Computed values

PET-OMAD-S (machine-learned potential) run on PbCd5Se6 (P3m1) finished: average volume per atom = 29.7 A^3/atom